Simulation summary

alpha-GaN, nitrogen–aluminum complex (N(i)–Al(Ga)), charge 0, C1 symmetry, local vibrational mode: the 2nd highest of 6, shared by the defect's Al and N by r²SCAN -> share of the mode's kinetic energy (on the defect's N) 0.64, share of the mode's kinetic energy (on the defect's Al) 0.17, share of the mode's kinetic energy (on an N 1.37 Å from the defect's N) 0.10, share of the mode's kinetic energy (on a Ga 1.86 Å from the defect's N) 0.02, angle of the motion from the c axis (for the defect's N) 18 degrees
zinc-blende AlAs, oxygen–oxygen complex (O(As)–O(As)), charge +2, C2v symmetry, local vibrational mode: the highest of 10 found about its light atoms, shared by the defect's O and O by r²SCAN (remark: further local modes may be missing) -> share of the mode's kinetic energy (on an Al 1.94 Å from the defect's O, the 4th highest in share of 4 such) 0.02, angle of the motion from a ⟨111⟩ direction (for one of the defect's two O) 10 degrees
o-HfO2 (Pca2_1, orthorhombic), nitrogen–magnesium complex (N(O)–Mg(Hf)), charge +3, at a 3-fold site of O, C1 symmetry, local vibrational mode: the 2nd highest of 3, an asymmetric O-N-O stretch by r²SCAN -> share of the mode's kinetic energy (on the defect's N) 0.62, share of the mode's kinetic energy (on an O 1.26 Å from the defect's N) 0.19, share of the mode's kinetic energy (on an O 1.27 Å from the defect's N) 0.18
zinc-blende Si0.5Ge0.5, vacancy–boron complex (v(Si)–B(Ge)), an ordered alloy, charge -1, C3v symmetry, local vibrational mode: the 2nd highest of 3, in a phonon gap by r²SCAN (remark: the ground state's spin is unsure; another spin is lower in r2SCAN) -> share of the mode's kinetic energy (on a nearby Ge, the 3rd highest in share of 3 such) 0.06, angle of the motion from a ⟨111⟩ direction (for the defect's B) 1 degrees
zinc-blende InP (F-43m), N on P's site next to a vacancy of In, charge -3, C3v symmetry, local vibrational mode: the highest of 2, 2-fold degenerate by r²SCAN -> share of the mode's kinetic energy (on the defect's N) 0.94
rhombohedral perovskite LaAlO3, vacancy–silicon complex (v(Al)–Si(Al)), charge -2, C1 symmetry, local vibrational mode: the only one by r²SCAN (remark: may lie within the host's longitudinal optical band) -> share of the mode's kinetic energy (on a nearby O, the 5th highest in share of 5 such) 0.08, share of the mode's kinetic energy (on an O 1.78 Å from the defect's Si) 0.06
diamond-cubic Ge, nitrogen–aluminum complex (N(Ge)–Al(Ge)), at the measured lattice, charge 0, C3v symmetry, local vibrational mode: the 2nd highest of 4, 2-fold degenerate by r²SCAN -> share of the mode's kinetic energy (on the defect's N) 0.77, share of the mode's kinetic energy (on the defect's Al) 0.15
cubic In2O3, oxygen–oxygen complex (O(i)–O(i)), charge -2, C1 symmetry, local vibrational mode: the 4th highest of 5, mostly of atoms other than the defect's O and O by r²SCAN -> share of the mode's kinetic energy (on an O 2.54 Å from the defect's O) 0.27, share of the mode's kinetic energy (on an O 2.55 Å from the defect's O, the higher in share of 2 such) 0.27, share of the mode's kinetic energy (on an O 2.55 Å from the defect's O, the lower in share of 2 such) 0.15, share of the mode's kinetic energy (on a nearby O) 0.05, share of the mode's kinetic energy (on the defect's O nearest to In) 0.03
sphalerite-type CdTe, hydrogen–sodium complex (H(i)–Na(Cd)), charge 0, C3v symmetry, local vibrational mode: the 4th highest of 4, mostly of atoms other than the defect's H and Na, 2-fold degenerate by r²SCAN (remark: may lie within the host's longitudinal optical band) -> share of the mode's kinetic energy (on the defect's Na) 0.07, share of the mode's kinetic energy (on a nearby Te, the highest in share of 3 such) 0.06, share of the mode's kinetic energy (on a nearby Te, the 2nd highest in share of 3 such) 0.05, share of the mode's kinetic energy (on a nearby Te, the 3rd highest in share of 3 such) 0.05
zinc-blende GaAs (F-43m, cubic), boron–arsenic complex (B(Ga)–As(Ga)), charge +2, Cs symmetry, local vibrational mode: the highest of 3 by r²SCAN -> share of the mode's kinetic energy (on the defect's B) 0.94, share of the mode's kinetic energy (on an As 2.16 Å from the defect's B, the higher in share of 2 such) 0.03, share of the mode's kinetic energy (on an As 2.16 Å from the defect's B, the lower in share of 2 such) 0.03, angle of the motion from a ⟨110⟩ direction (for the defect's B) 0 degrees
HfZrO4 (Pc), Ta on Hf's site next to interstitial H, polar orthorhombic phase, Hf and Zr in alternate (001) planes, charge -1, C1 symmetry, local vibrational mode: the 3rd highest of 3 by r²SCAN -> share of the mode's kinetic energy (on the defect's H) 0.90, share of the mode's kinetic energy (on an O 2.17 Å from the defect's H) 0.04
Cu2O (Pn-3m), interstitial H, charge +1, Cs symmetry, local vibrational mode: the 2nd highest of 6 found about its light atoms, a bend or wag of H across its bond to O by r²SCAN (remark: the structure may be metastable in r2SCAN) -> share of the mode's kinetic energy (on the defect's H) 0.93, share of the mode's kinetic energy (on an O 0.98 Å from the defect's H) 0.06, angle of the motion from a ⟨110⟩ direction (for the defect's H) 26 degrees
4H-SiC, carbon interstitial paired with a substitutional vanadium impurity at the silicon site, 4H polytype, charge +3, Cs symmetry, local vibrational mode: the highest of 4, an asymmetric C-C-C stretch by r²SCAN -> share of the mode's kinetic energy (on the defect's C) 0.68, share of the mode's kinetic energy (on a C 1.41 Å from the defect's C, the higher in share of 2 such) 0.21, share of the mode's kinetic energy (on a C 1.41 Å from the defect's C, the lower in share of 2 such) 0.09, angle of the motion from the c axis (for the defect's C) 21 degrees
wurtzite ZnO, sodium–aluminum complex (Na(Zn)–Al(Zn)), charge 0, C1 symmetry, local vibrational mode: the 5th highest of 7, in a phonon gap by r²SCAN -> share of the mode's kinetic energy (on the defect's Al) 0.26, share of the mode's kinetic energy (on a nearby Na) 0.12, share of the mode's kinetic energy (on an O 1.75 Å from the defect's Al) 0.12, share of the mode's kinetic energy (on an O 1.80 Å from the defect's Al) 0.07, share of the mode's kinetic energy (on an O 1.79 Å from the defect's Al, the higher in share of 2 such) 0.07, share of the mode's kinetic energy (on an O 1.79 Å from the defect's Al, the lower in share of 2 such) 0.05
2H-MoS2 (P63/mmc), C on S's site next to C on S's site, 2H polytype, at the measured lattice, charge -1, D3h symmetry, local vibrational mode: the 3rd highest of 5, shared by the defect's C and C, 2-fold degenerate by r²SCAN -> share of the mode's kinetic energy (on one of the defect's two C) 0.49, share of the mode's kinetic energy (on the other of the defect's two C) 0.49
alpha-quartz GeO2 (P3_121, trigonal), hydrogen interstitial, charge +1, C1 symmetry, local vibrational mode: the 2nd highest of 3, a bend or wag of H across its bond to O by r²SCAN -> share of the mode's kinetic energy (on the defect's H) 0.91, share of the mode's kinetic energy (on an O 0.99 Å from the defect's H) 0.08, angle of the motion from the c axis (for the defect's H) 55 degrees
zinc-blende ZnTe, aluminum–aluminum complex (Al(Zn)–Al(Zn)), charge 0, Cs symmetry, local vibrational mode: the 4th highest of 5 by r²SCAN -> share of the mode's kinetic energy (on one of the defect's two Al) 0.71, share of the mode's kinetic energy (on the other of the defect's two Al) 0.14, share of the mode's kinetic energy (on a Te 2.73 Å from the defect's Al) 0.05, share of the mode's kinetic energy (on a Te 2.66 Å from the defect's Al, the higher in share of 2 such) 0.03, share of the mode's kinetic energy (on a Te 2.66 Å from the defect's Al, the lower in share of 2 such) 0.03, angle of the motion from a ⟨100⟩ direction (for one of the defect's two Al) 16 degrees
2H-WS2 (P6_3/mmc, hexagonal), carbon–carbon complex (C(S)–C(S)), 2H polytype, at the measured lattice, charge 0, D3h symmetry, local vibrational mode: the 5th highest of 5, mostly of atoms other than the defect's C and C, in a phonon gap by r²SCAN -> share of the mode's kinetic energy (on a W 2.03 Å from the defect's C, the highest in share of 3 such) 0.27, share of the mode's kinetic energy (on a W 2.03 Å from the defect's C, the 2nd highest in share of 3 such) 0.27, share of the mode's kinetic energy (on a W 2.03 Å from the defect's C, the 3rd highest in share of 3 such) 0.26
monoclinic InGaZnO4 (P2/m, monoclinic), vacancy–nitrogen complex (v(In)–N(O)), Ga and Zn ordered in rows, charge +1, C1 symmetry, local vibrational mode: the highest of 3 found about its light atoms by r²SCAN (remark: the defect has a further local mode, which wasn't calculated) -> share of the mode's kinetic energy (on the defect's N) 0.62, share of the mode's kinetic energy (on an O 1.38 Å from the defect's N) 0.23, share of the mode's kinetic energy (on an O 1.39 Å from the defect's N) 0.15